First-principles data

Within DFT-r2SCAN, orthorhombic La3Ag9Ga2 intermetallic [Immm] is found to have an absorption cross section per unit volume of a small sphere in water from 400 to 700 nm of 26 μm²/μm³ and an absorption cross section per unit volume of a small sphere in water from 700 to 1350 nm of 4.4 μm²/μm³.